GaInMgO4 in R3m (-3% biaxial strain in the (0001) plane, other dimensions held) was studied in SevenNet-l3i5 (machine-learned potential), where its strain energy per atom equals 24.52 meV per atom and its average in-plane stress (tensile positive) equals -11.69 GPa.
Within r2SCAN, cubic AlNaCs2F6 (+1% biaxial strain in the (001) plane) is found to have a strain energy per atom of 0.421 meV per atom and an average in-plane stress (tensile positive) of 0.425 GPa.